Task: estimate the PW6B95-D3(BJ)//ωB97X-D3(BJ) result for the abstraction W(CH3)6(g) + O(g) → W(CH2)(CH3)5(g) + OH(g) (remark: the same calculation in ωB97M-V missed its lab check on transition metals' reaction enthalpies; a species has a lower, rearranged form).
Answer: 298 K reaction enthalpy -25.5 kJ mol⁻¹